Computed values

orthorhombic LiCNS (0 1 0) in Pnma, no. 62, 7.3 Å thick layer; r2SCAN+D3(BJ)-ATM; surface energy 0.22 J/m2
triclinic V2Mo13 (1 1 0) in P-1, no. 2, 8.3 Å thick layer; r2SCAN+SOC (remark: doubtful: it includes the strain energy of another functional's geometry); surface energy 3.50 J/m2
monoclinic Hg3SSe2 (0 1 0) in Cc, no. 9, 19.3 Å thick layer; BEEF-vdW (remark: doubtful: it includes the strain energy of another functional's geometry); surface energy 0.21 J/m2
V2TaNb2C5 in C2/m, (110) surface, 11.6 Å film; PET-OMat-S (machine-learned potential); surface energy 2.79 J/m2
monoclinic Bi2InS4Cl (0 1 0) in C2/m, no. 12, 9.7 Å thick layer; r2SCAN+rVV10 (remark: doubtful: it includes the strain energy of another functional's geometry); surface energy 0.64 J/m2
Ti3Mo3Al2 in R32, (10-10) surface, 4.1 Å film; SevenNet-0 (machine-learned potential); surface energy 2.11 J/m2
rammelsbergite (NiAs2) in Pnnm, no. 58, (1 0 0) slab, 4.7 Å thick layer; LDA (remark: doubtful: it includes the strain energy of another functional's geometry); surface energy 1.71 J/m2
tetragonal LiYS2 (1 0 1) in I41/amd, no. 141, 9.7 Å thick layer; HSE06; surface energy 0.49 J/m2
tetragonal Cs2NiBr5 (1 0 0) in I4mm, no. 107, 11.3 Å thick layer; r2SCAN+rVV10 (remark: doubtful: it includes the strain energy of another functional's geometry); surface energy 0.20 J/m2
hexagonal TiCuAl (11-20) in P-6m2, no. 187, 6.3 Å thick layer; HSEsol (remark: doubtful: it includes the strain energy of another functional's geometry); surface energy 2.09 J/m2
MgZnSe2 in Pmc21, (010) surface, 14.2 Å film; HSE06; surface energy 0.44 J/m2
BaMg2AgSi in I4mm, (100) surface, 4.5 Å film; HSEsol (remark: doubtful: it includes the strain energy of another functional's geometry); surface energy 0.79 J/m2
tetragonal Zr4AuIn3 (1 1 0) in P4/mmm, no. 123, 4.4 Å thick layer; PET-OMAD-S (machine-learned potential); surface energy 1.38 J/m2
tetragonal TiRh2Sn (1 0 0) in I4/mmm, no. 139, 8.2 Å thick layer; r2SCAN+SOC (remark: doubtful: it includes the strain energy of another functional's geometry); surface energy 1.98 J/m2
trigonal La2Pd6Zn (10-11) in P-3m1, no. 164, 7.6 Å thick layer; PET-OMAD-S (machine-learned potential); surface energy 1.27 J/m2
AgCd2GaS4 in I-42m, (100) surface, 5.7 Å film; PET-OMAD-S (machine-learned potential); surface energy 0.65 J/m2
tetragonal Zr2Ni2GeSb (1 1 0) in I-42d, no. 122, 8.4 Å thick layer; r2SCAN+rVV10; surface energy 1.87 J/m2
tetragonal ordered Sr0.8Ca0.2S (1 0 0) in I4/mmm, no. 139, 6.3 Å thick layer; r2SCAN+rVV10; surface energy 1.10 J/m2
Ta2NbAsP2 in Amm2, (010) surface, 5.0 Å film; MACE-MPA-0 (machine-learned potential); surface energy 1.97 J/m2
BeZn3Se4 in R3m, (11-20) surface, 3.9 Å film; r2SCAN; surface energy 0.32 J/m2
monoclinic BaSbAs (0 1 0) in P21/m, no. 11, 8.5 Å thick layer; PET-MAD-S 1.6 (machine-learned potential); surface energy 0.39 J/m2
tetragonal Pd4CuAl3 (1 1 0) in P4/mmm, no. 123, 8.6 Å thick layer; PBEsol; surface energy 1.48 J/m2
Ag6Cu in R-3, (11-20) surface, 7.5 Å film; HSE06 (remark: doubtful: it includes the strain energy of another functional's geometry); surface energy 0.95 J/m2
tetragonal V5Cr4 (1 1 0) in I4/mmm, no. 139, 6.1 Å thick layer; HSE06 (remark: doubtful: it includes the strain energy of another functional's geometry); surface energy 3.21 J/m2